Calculations on AlNb3(PO4)6 in R3 with r2SCAN yield a volume of 14 Å³ per atom. Calculations on KLi2TaSi4O12 in C2 with r2SCAN yield a volume of 12 Å³ per atom. With r2SCAN+rVV10, we obtain for KCa11Sb6 in P4/nmm a volume of 32 Å³ per atom. Calculations on Ca4Ti3O10 in P21/c with HSE06 yield a volume of 12 Å³ per atom. With r2SCAN+rVV10, we obtain for Sr2MgF6 in I4/mmm a volume of 13 Å³ per atom. Calculations on CsRhPtGe2 in I-4m2 with r2SCAN yield a volume of 25 Å³ per atom. Calculations on Pt6SnTe in I4mm with r2SCAN yield a volume of 18 Å³ per atom. Calculations on EuZr6WO16 in I-4m2 with r2SCAN yield a volume of 11 Å³ per atom. With HSE06, we obtain for Na2PdS in Cmcm a volume of 20 Å³ per atom. With r2SCAN, we obtain for Zr3Ge2C2 in R-3m a volume of 16 Å³ per atom. With r2SCAN+rVV10, we obtain for Cd3S2BrCl in P213 a volume of 25 Å³ per atom. With r2SCAN, we obtain for Ti4SiC3 in P63/mmc a volume of 12 Å³ per atom. With r2SCAN+rVV10, we obtain for CaHf3N4 in R-3m a volume of 12 Å³ per atom. Calculations on Tm3Ru2Ge3 in Cmcm with r2SCAN yield a volume of 19 Å³ per atom. With r2SCAN, we obtain for ZrRuIr2 in P4/mmm a volume of 15 Å³ per atom. Calculations on GaAlSe3 in P31c with r2SCAN+rVV10 yield a volume of 24 Å³ per atom.